First-principles data

The removal of one surface atom as SrF2(g) on rearranged form of hydroxylated tetragonal SrTiO3(001), SrO-ended, with OH that bridge two Sr and lattice OH, after adsorbing 3.3 HF per nm² (1.21 nm² cell) was studied in r2SCAN+rVV10 (remark: not checked against measurements; an upper bound), where its lowest-energy removal cost among the sites examined, any ligands taken off the surface equals 4.72 eV.

Within r²SCAN, Er on the Ti site in tetragonal barium titanium oxide (remark: the perfect host is probably unstable at 0 K) is found to have a Bader charge on Er for defect charge state q = +1 of 2.14 e and a Bader charge on Er for defect charge state q = -1 of 2.13 e.

The reaction B-N-H* + BCl3 → B-N-BCl2* + HCl (next cycle's ligand exchange; following N-H* + BCl3 → N-BCl2* + HCl and then N-BCl2* + NH3 → N-BCl(NH2)* + HCl and then N-BCl(NH2)* + NH3 → N-B(NH2)2* + HCl; the grafted B is bonded to one NH of the surface) on (0001) face of β-Si3N4 bearing 6.0 NH2 and 6.0 NH per 100 Å² (calculated in a cell of 1.50 square nanometers) was studied in HSE06-D3(BJ)//r2SCAN+rVV10 (remark: r2SCAN+rVV10 missed its lab check on barriers), where its barrier height ΔE‡ referenced to the adsorbed reactant state equals 0.35 eV, its TS energy relative to isolated reactants equals -1.30 eV, its reverse activation energy relative to the adsorbed products equals 0.25 eV and its overall activation energy (maximum energy increase from any state to any later state, including desorption) equals 0.93 eV.

Within r2SCAN+rVV10//rev-vdW-DF2, (CH3)2NNH2* dissociation to CH3N(CH2)NH2* + H* on NH/Rh(111) with 7.9 NH species/nm² (1.01 nm² of surface per periodic cell) (remark: the same calculation in rev-vdW-DF2 missed its lab check on clean surfaces' barriers; the barrier may be too high, as the path starts above the reactants' lowest state; the slab's lower magnetic state isn't used) is found to have an activation energy from the adsorbed reactant of 1.23 eV and an Ea,app (from the gas-phase reactant) of 0.48 eV.

The reaction Si-O + H2S → Si-SH + H-O of one molecule with one Si-O bond in organosilicate glass (SiCOH) with CH2 as a quarter of its bridges (modelled as Si32C16O48H32) (at one 1.62 Å bond picked for a low product, with the attacked Si bonded to 4 O, and the leaving O to 2 Si at an angle of 131° to the bond) was studied in r2SCAN+rVV10 (remark: not checked against measurements; the glass is a bond-switching model), where its insertion energy of the intact molecule from the gas phase to a site beside the bond in the empty glass equals -0.44 eV.

An In–N defect pair (In_Zn–N_O) in zincite (zinc monoxide) (charge +1, spin 1/2, about C1 symmetry, nucleus: In with 3 O at 2.05 to 2.07 Å and 1 N at 2.07 Å, part of the defect, 2.07 Å from the atom with the most spin) was studied in HSE06 (remark: the isotropic part lacks core polarization), where its smallest-magnitude principal component of the indium-115 hyperfine interaction equals -213 MHz, its principal ¹¹⁵In hyperfine coupling constant of intermediate magnitude equals -223 MHz and its largest-magnitude principal component of the indium-115 hyperfine interaction equals -227 MHz.

Within RPBE at r2SCAN's lattice, a Be–vacancy defect pair (Be_In–v_P) in cubic indium monophosphide [F-43m, #216] (charge +2, C3v symmetry, local vibrational mode: the 3rd highest of 4 found about its light atoms, in a phonon gap) (remark: its lab check passed, but had no case like this; the defect has a further local mode, which wasn't calculated; further local modes may be missing) is found to have a harmonic vibrational frequency (64-site supercell, single k-point) of 249 1/cm.

Within LDA, polar orthorhombic (Pca21) Hf0.75Zr0.25O2 with Si on 3.12% of the cation sites (stress-free, one quasi-random Hf23Zr8SiO64 cell, single domain, axis 1 the long one and 3 along the polarization as counted from fluorite) (remark: not checked against measurements) is found to have a stiffness matrix element C11 of 378 GPa, a stiffness matrix element C22 of 399 GPa, a stiffness matrix element C33 of 394 GPa, a stiffness matrix element C23 of 140 GPa, a stiffness matrix element C13 of 124 GPa and a stiffness matrix element C12 of 150 GPa.

A Si atom (in C3H9Si; bonded to 3 C, and to O of the surface) of reacted SiMe3Cl (split into C3H9Si (on O) and Cl (on Al)) on Al2O3(1-102) (α phase, clean surface) (coverage = 0.82/nm2) was studied in r2SCAN ΔSCF on r2SCAN+rVV10 geometries (remark: its lab check passed, but had no case like this; other products may be lower), where its Si 2p3/2 core ionization energy (relative to the vacuum level of the surface with no adsorbate, calibrated using one experimental peak) equals 106.45 eV.

A Ga atom (bonded to 4 O; to 5 O without the defect; 2.29 Å from the defect) at an O vacancy (charge +2; the missing O was bonded to 2 In and 2 Ga; nearest metals Ga at 2.2 Å, Ga at 2.3 Å, In at 2.3 Å, In at 2.4 Å and Ga at 3.6 Å) in amorphous In-Ga oxide (In:Ga = 3:1) was studied in r²SCAN (remark: such values missed their lab check; a learned potential made the glass), where its quadrupole interaction constant C_Q of the ⁷¹Ga nucleus equals 21.9 MHz and its η (EFG) equals 0.08.

the reaction 5 Ti(C6H6)2(g) + 3/2 Si3H8(g) → Ti5Si3(s) + 10 C6H6(g) + 3 H2(g) + 3/2 SiH4(g) was studied in CCSD(T) with measured sublimation enthalpies and rev-vdW-DF2's formation energy of the solid, where its heat of reaction at 298 K (ΔH) equals -6.40 eV.

N/Nb(110) with 9.8 N atoms nm⁻² adsorbed on the originally clean surface (simulation cell with a 0.92 nm² cross-section parallel to the surface) was studied in r2SCAN+rVV10 (remark: a rebuilt layer, which a real surface needn't reach), where its mean net atomic charge (Bader) before modification, surface Nb that gains 1 added N neighbors equals 0.05 e, its post-modification mean Bader charge of surface Nb bound to 1 added N equals 0.33 e, its pre-modification average Nb–Nb back-bond distance (bonds that remain unbroken) at surface Nb sites that bind 1 added N equals 2.845 Å and its ⟨d(Nb–Nb)⟩ of the intact back bonds after modification for surface Nb bonded to 1 of the added N atoms equals 2.931 Å.

Within r2SCAN+rVV10, the etch step F2(g) → F (on 1 O) + F (on 1 W) (F2 breaking its F-F bond) on m-WO3(001), clean surface (simulation cell with a 1.08 nm² cross-section parallel to the surface) (remark: not checked against measurements; a lower path may exist) is found to have an intrinsic barrier from the adsorbed state of 0.11 eV, a transition state energy with respect to the separated reactants of -0.21 eV, an Ea,rev of 1.35 eV and an overall barrier height, max(Ej − Ei) for state j after state i of 0.11 eV.

Within HSE06, Au on the Pb site in galena (lead sulphide) is found to have a nearest-neighbor Au-S distance (charge state -1) of 2.32 Å and a displacement of Au from the lattice site in charge state -1 of 1.41 Å.

Within TASK on r2SCAN geometries, Ta-doped cubic SrTiO3 (Pm-3m) with 6.25% of the Ti sites substituted (1.0×10²¹ cm⁻³) (without spin-orbit coupling, periodic arrangement of neutral dopant atoms, undoped bulk r2SCAN cell dimensions) (remark: not checked against measurements; forms that distort the whole host were lower) is found to have a shift caused by doping in the lowest of the levels split from the top of the valence band of -0.182 eV, a spectral weight in the lowest-energy level arising from valence band edge splitting of 15 %, an Ev(doped) − Ev(undoped) for the second-lowest sublevel of the split edge of -0.063 eV and a spectral weight in the next-to-lowest level arising from valence band edge splitting of 84 %.

Within r2SCAN molecular dynamics, the recoil ejection of S from the surface of GaAs(100)-(2×2), ending in As-S pairs (out-of-plane outward kick to S, surface bonds 2 S-Ga and 1 S-As, 0.35 Å below the highest atom, 1.28 nm² cell, T 0 K) (remark: not checked against measurements) is found to have an estimated outward kinetic energy of the ejected S atom after a recoil of 7.263 eV of 0.38 eV, an estimated outward kinetic energy of the ejected S atom after a recoil of 7.677 eV of 1.05 eV and an estimated outward kinetic energy of the ejected S atom after a recoil of 8.577 eV of 2.15 eV.

Within LDA + Kubo-Greenwood on PBEsol geometries, amorphous Ir65Ti35 (melt-quenched, atoms at rest) (remark: the same calculation in r2SCAN missed its lab check on glasses; a learned potential made the glass) is found to have an electrical resistivity in the T → 0 limit of 159 μΩ-cm.

Within LDA on r2SCAN+rVV10 geometries, a zero-bias junction of w-Al0.67Sc0.33N(0001) with Ti-terminated TiN(111) on both sides (8 cation planes thick, ordered alloy with zigzag chains of the rarer cation, rock-salt TiN strained to fit the film, abrupt single-domain model, with 1/3 N removed and 1/3 O added for each outermost cation at its top interface, polarized away from the top interface) (remark: the same calculation in HSE06 missed its lab check; the electrode is strained by up to 5.6%; a band edge may be pinned at the Fermi level) is found to have an electron Schottky barrier height with polarization pointing away from the interface of 0.23 eV, an electron SBH at the interface on the head side of the polarization vector of 1.48 eV, a hole injection barrier at the electrode from which the polarization points away of 2.66 eV and a hole injection barrier at the electrode to which the polarization points of 1.41 eV.

the aqueous oxidation of the Si-Ge bond of Si(GeH3)2F-GeH3 (a cluster model of SiGe) by HO2⁻ (3 further explicit waters, etchant at 1 mol/L, multistep oxidation) was studied in ωB97M-V/C-PCM//B3LYP-D4 (remark: this method missed its lab check; another of the molecules may react from a side branch more easily; ωB97M-V's barriers for Ge and SiGe are far above those from measured etch rates), where its largest free energy barrier at 25 °C measured from the reactants or any preceding minimum equals 30.4 kJ/mol and its base-10 logarithm of the per-bond Eyring rate in s⁻¹ at 25 °C and an etchant concentration of 1 mol L⁻¹ equals 7.5.

Hf on Mg's site in MgO [Fm-3m] (charge +1, 1 unpaired electron, no free-carrier scattering, 1e20 defects/cm³) was studied in PBEsol (partly with r2SCAN force constants) + T-matrix and Boltzmann transport (remark: the same calculation in r2SCAN missed its lab check on dopants that give free carriers; the defect's scattering is probably a little low; leaves out scattering by the defect's spin or reorientation; the force constants are rough; sensitive to a small gap between the defect's levels), where its average phonon-defect scattering rate at 2 THz equals 16 ns⁻¹, its average phonon-defect scattering rate at 3 THz equals 220 ns⁻¹, its average phonon-defect scattering rate at 4 THz equals 570 ns⁻¹, its average phonon-defect scattering rate at 6 THz equals 140 ns⁻¹, its average phonon-defect scattering rate at 8 THz equals 90 ns⁻¹ and its average phonon-defect scattering rate at 12 THz equals 170 ns⁻¹.

Within rev-vdW-DF2, a vdW bilayer of GaSe with zero twist angle and AbbA BccB stacking (8 GPa pressure applied perpendicular to the layers, first letter is the lowest site, anion sites in capitals) (remark: not checked against measurements; sensitive to the choice of valence shells) is found to have an interlayer distance between facing atomic planes of 2.542 Å.

A F–La defect pair (F_O–La_Zr) in m-zirconium oxide (charge +1, spin 1/2, on the O site with 3 Zr at a mean 2.09 Å, about C1 symmetry, nucleus: Zr with 7 O at 2.02 to 2.37 Å, 2.12 Å from the atom with the most spin) was studied in r2SCAN on HSE06 geometries (remark: a lower, rearranged state exists), where its quadrupole interaction constant eQV_zz/h for zirconium-91 equals -45.3 MHz and its N↑ − N↓ in the atom's Voronoi cell equals -0.013 electrons.

Within optB88-vdW//rev-vdW-DF2, cyclo[C(CH)CCHCHCH] adsorbed on Si-terminated PtSi(011) (axes b < a < c) precovered with 15.8 Si per nm² (1.58 nm² of surface per periodic cell) (remark: the same calculation in rev-vdW-DF2 missed its lab check on clean surfaces; the surface itself rearranges; the search may have missed a lower arrangement of the layer) is found to have a formation energy ΔEf with respect to gaseous CH4 and H2 of 6.57 eV and an adsorption energy difference from the bare surface (positive if weaker) of 0.03 eV.

Within transition-state theory on rev-vdW-DF2//r2SCAN+rVV10, the reaction C2H5* + H* → C2H6(g) (recombinative desorption) at two neighbouring top atoms (N-C2H5 and N-H) on H-terminated InN(000-1) apart from the reaction site (H coverage of 3/4 monolayer, surface supercell of 1.30 nm²) (remark: r2SCAN+rVV10 missed its lab check on barriers; a spin crossing wasn't calculated; its electronic state is in doubt) is found to have a lg(k/s⁻¹) at 400 °C of -11.6, a lg(k/s⁻¹) at 550 °C of -6.6 and a lg(k/s⁻¹) at 700 °C of -3.1.